Calculated properties

orthorhombic Ba1 O2 Zn1 (#63), $\mathrm{V_{Ba}}$[0], 32 atoms per supercell
functional: DFT-r2SCAN
total spin magnetic moment of the cell: 2 μ_B
highest spin moment of any atom: 0.189 μ_B

alpha-SnS, $\mathrm{Co_{Sn}}$, substituted fraction x = 1/16
functional: r2SCAN+rVV10
total spin magnetic moment of the cell: 3 μ_B
highest spin moment of any atom: 2.353 μ_B

orthorhombic Mg3 Ni1 O4 (#65), $\mathrm{V_{Ni}}$[0], 32 atoms per supercell
functional: DFT-PBEsol
total spin magnetic moment of the cell: 4 μ_B
highest spin moment of any atom: 1.114 μ_B

tetragonal ordered In$_{0.25}$Ga$_{0.25}$Al$_{0.5}$N (#112), $\mathrm{V_{Ga}}$[0], 32 atoms per supercell
functional: HLE17
total spin magnetic moment of the cell: 2.991 μ_B
highest spin moment of any atom: 0.540 μ_B